Simulation summary

BaIr2As2 (I4/mmm), (100) surface, 8.1 Å film | HSEsol | density of states within about 0.2 eV of the Fermi level 0.193 states/eV per atom
rhombohedral RhCu5 (R32) | GGA-PBEsol | density of states within about 0.2 eV of the Fermi level 0.465 states/eV per atom | shear modulus (Hill average) 58.95 GPa | Young's modulus (Hill average) 159.8 GPa | elastic constant C11 278.8 GPa | elastic constant C12 163.0 GPa | elastic constant C13 117.3 GPa
Ti4TaAl5 (P4/mmm) | HISS | density of states within about 0.2 eV of the Fermi level 0.453 states/eV per atom
tetragonal Hf2NbTe2 (I4/mmm), 2D form, 2-layer slab | SCAN+rVV10 (remark: doubtful) | density of states within about 0.2 eV of the Fermi level 0.526 states/eV per atom
Pd2Te, (001)-oriented film, about 12 Å thick, with nickel in place of the outermost palladium | GGA-PBEsol | density of states within about 0.2 eV of the Fermi level 0.702 states/eV per atom
MgScAu2 (Fm-3m), (110) surface, 14.0 Å film | r²SCAN | density of states within about 0.2 eV of the Fermi level 0.534 states/eV per atom
tetragonal MgYPd2(110) (P4/mmm), 4.8 Å thin film | r²SCAN | density of states within about 0.2 eV of the Fermi level 0.524 states/eV per atom
monoclinic CaMg3Zn(010) (P2_1/m), 6.4 Å thin film | HISS (remark: doubtful) | density of states within about 0.2 eV of the Fermi level 0.438 states/eV per atom
Sc2ZnAl2 (P4/mbm), (100) surface, 13.1 Å film | HSE06 | density of states within about 0.2 eV of the Fermi level 0.563 states/eV per atom
RuCoGaGe (F-43m), (110) surface, 4.2 Å film | PBEsol+SOC | density of states within about 0.2 eV of the Fermi level 1.265 states/eV per atom | largest spin moment on one atom 0.827 μB | largest orbital moment on one atom, in size 0.104 μB
rhombohedral ordered Sr0.5Ca0.5F (R-3m) | r²SCAN | density of states within about 0.2 eV of the Fermi level 0.207 states/eV per atom | mean Fermi velocity 2.862 10⁵ m/s
orthorhombic La2CoPtGe4 (Amm2) | r²SCAN | density of states within about 0.2 eV of the Fermi level 0.468 states/eV per atom